## Ag5PS4Br2 (No. 38)
r2SCAN shifted to the HSE06 gap results
theoretical absorption onset energy minus bandgap: 0.37 eV
direct absorption onset at α = 10 μm⁻¹: 3.64 eV
optical absorption coefficient for vertical transitions at a wavelength of 589 nm: 0.00 per μm
ideal solar cell efficiency for a 0.5 μm thick absorber with direct absorption only: 5.9 %

## Mo3P2 (No. 62)
r2SCAN meta-GGA results
occupation n_4d per Mo atom: 5.4
molybdenum 4d band centre (filled states only, Fermi level at zero): -2.92 eV
occupation n_3p per P atom: 3.4
phosphorus 3p band centre (filled states only, Fermi level at zero): -4.99 eV

## LaRhGa5 (No. 123)
r2SCAN meta-GGA results
⟨V_Bader⟩(La): 20.8 Å3
⟨V_Bader⟩(Rh): 20.2 Å3
⟨V_Bader⟩(Ga): 19.0 Å3

## FeSc2VO6 (No. 1)
r2SCAN+U results
bulk-to-shear modulus ratio: 2.49
compressional wave velocity: 7.79 km/s
transverse elastic wave velocity v_t: 3.99 km/s
Debye sound velocity v_D: 4.47 km/s
Debye temp.: 598 K
amorphous limit of the lattice thermal conductivity: 1.8 W/(m K)

## Y3Ni4In4 (No. 71)
r2SCAN meta-GGA results
resistivity × MFP, worst axis: 25.1 ×10⁻¹⁶ Ω m²

## Cr3Pt (No. 223)
r2SCAN meta-GGA results
elastic stiffness constant C11: 284 GPa
elastic stiffness constant C12: 42.9 GPa
elastic stiffness constant C44: 79.3 GPa

## rutile VO2 (No. 136)
r2SCAN+U shifted to the HSE06 gap results
theoretical absorption onset energy minus bandgap: 0.23 eV
direct absorption onset at α = 10 μm⁻¹: 2.25 eV
optical absorption coefficient for vertical transitions at a wavelength of 589 nm: 1.2 per μm
ideal solar cell efficiency for a 0.5 μm thick absorber with direct absorption only: 17.8 %

## Sc4FeSb (No. 15)
r2SCAN meta-GGA results
site-averaged Fe spin moment m_s in atom-centred spheres: 2.00 Bohr magnetons

## Ra2BiTaO6 (No. 148)
r2SCAN meta-GGA results
hull distance: 0.0 meV atom⁻¹
cohesive energy E_c: 5.73 eV per atom
density: 9.54 g/cc
energy of formation including the spin-orbit interaction: -2.657 eV per atom

## Rb2Sc2ZrTe6 (No. 12)
HSE06 hybrid DFT results
theoretical E_g^dir: 1.52 eV
theoretical band gap in the presence of spin-orbit coupling: 0.68 eV
theoretical lowest direct bandgap including spin-orbit interaction: 1.17 eV

## Ho(NO3)3 (No. 14)
r2SCAN+rVV10 results
mean net atomic charge of Ho from Bader analysis: 2.30 e
mean net atomic charge of N from Bader analysis: 0.90 e
mean net atomic charge of O from Bader analysis: -0.56 e

## Pu2SeF4 (R-3m)
r2SCAN meta-GGA results
abs(m_spin) on Pu (SOC): 4.29 Bohr magnetons
net spin moment with SOC: 9.69 μB per formula unit